With optB88-vdW, we obtain for a tetragonal intermetallic MnRh5In4(1 1 0) slab (#123) (thickness t = 4.5 Å) (remark: doubtful: it includes the strain energy of another functional's geometry) a surface energy σ of 1.37 J m-2.
Calculations on the (110) surface of Au3Ag2 (I4/mmm) (8.1 Å film) with DFT-LDA (remark: doubtful: it includes the strain energy of another functional's geometry) yield a surface energy σ of 1.35 J m-2.